Calculated properties

formula & symmetry & method & elastic Debye temperature [K] \\
\hline
Ni2CuAl & I4/mmm & HSE06 & 472.2 \\
Sc$_2$SnGeO$_7$ & No. 8 & PBEsol & 448.4 \\